At the HSE06+D3 level, orthorhombic InGaTe5 [Cmc2_1] shows an average distance from In to its 4 nearest neighbors of 2.807 Å.

At the GGA-PBEsol level, monoclinic Mg3Au2In4 [C2/m] shows an average distance from In to its 4 nearest neighbors of 2.896 Å.

At the GGA-PBEsol level, Fe2InGa3Se8 [C2] shows an average distance from In to its 4 nearest neighbors of 2.595 Å and an average distance from Ga to its 4 nearest neighbors of 2.441 Å.

At the HSE level, Sc2InGa4AlAs8 [Pm] shows an average distance from In to its 4 nearest neighbors of 2.604 Å and an average distance from Sc to its 4 nearest neighbors of 2.609 Å.